Calculated properties

cubic HfCuZn2 (space group F-43m, #216); r²SCAN; wavelength (dip in reflectance): 450 nm; reflectance (dip in reflectance): 40 %
orthorhombic Hf3TaGa2 (space group Fmm2, #42); r²SCAN; wavelength (dip in reflectance): 510 nm; reflectance (dip in reflectance): 44 %
orthorhombic Ra2AgO3 (space group Immm, #71); r²SCAN; wavelength (dip in reflectance): 460 nm; reflectance (dip in reflectance): 14 %
orthorhombic Sr3Au3In8 (space group Immm, #71); r²SCAN; wavelength (dip in reflectance): 620 nm; reflectance (dip in reflectance): 61 %
monoclinic ordered Ta0.3Nb0.7 (space group C2/m, #12); r²SCAN; wavelength (dip in reflectance): 580 nm; reflectance (dip in reflectance): 48 %
trigonal Pd2In3 (space group P-3m1, #164); r²SCAN; wavelength (dip in reflectance): 460 nm; reflectance (dip in reflectance): 53 %
Zn7In (space group Fm-3m); r²SCAN; wavelength (dip in reflectance): 490 nm; reflectance (dip in reflectance): 76 %
rhombohedral Ta2CAs (space group R3m, #160); r²SCAN; wavelength (dip in reflectance): 640 nm; reflectance (dip in reflectance): 44 %
cubic RuRhGaGe (space group F-43m, #216); r²SCAN; wavelength (dip in reflectance): 390 nm; reflectance (dip in reflectance): 35 %
tetragonal VCo8 (space group I4/mmm, #139); r²SCAN; wavelength (dip in reflectance): 440 nm; reflectance (dip in reflectance): 57 %
rhombohedral Sc2HfRh4Zn (space group R-3m, #166); r²SCAN; wavelength (dip in reflectance): 490 nm; reflectance (dip in reflectance): 35 %
orthorhombic Th2CoB10 (space group Pbam, #55); r²SCAN; wavelength (dip in reflectance): 570 nm; reflectance (dip in reflectance): 36 %
hexagonal YbIrSn (space group P-62m, #189); r²SCAN; wavelength (dip in reflectance): 440 nm; reflectance (dip in reflectance): 43 %
tetragonal BaRh2GaAs (space group I4mm, #107); r²SCAN; wavelength (dip in reflectance): 490 nm; reflectance (dip in reflectance): 40 %
monoclinic La2AuGe3 (space group C2/m, #12); r²SCAN; wavelength (dip in reflectance): 500 nm; reflectance (dip in reflectance): 45 %
monoclinic V6WMn2 (space group C2/m, #12); r²SCAN; wavelength (dip in reflectance): 420 nm; reflectance (dip in reflectance): 56 %
Ba3Ni(CN)3 (space group P63/m); r²SCAN; wavelength (dip in reflectance): 390 nm; reflectance (dip in reflectance): 10 %
hexagonal MoNiP (space group P-62m, #189); r²SCAN; wavelength (dip in reflectance): 460 nm; reflectance (dip in reflectance): 48 %
hexagonal CaPtZn (space group P63/mmc, #194); r²SCAN; wavelength (dip in reflectance): 390 nm; reflectance (dip in reflectance): 45 %
trigonal Ni3Zn2Sb (space group P-3m1, #164); r²SCAN; wavelength (dip in reflectance): 410 nm; reflectance (dip in reflectance): 32 %
hexagonal Ba5In5Sn (space group P-6m2, #187); r²SCAN; wavelength (dip in reflectance): 480 nm; reflectance (dip in reflectance): 49 %
cubic YNiCuIn (space group F-43m, #216); r²SCAN; wavelength (dip in reflectance): 410 nm; reflectance (dip in reflectance): 30 %
monoclinic AgBi2TeO8 (space group C2/m, #12); r²SCAN; wavelength (dip in reflectance): 480 nm; reflectance (dip in reflectance): 14 %
SrZn2GaAl (space group I4mm); r²SCAN; wavelength (dip in reflectance): 660 nm; reflectance (dip in reflectance): 43 %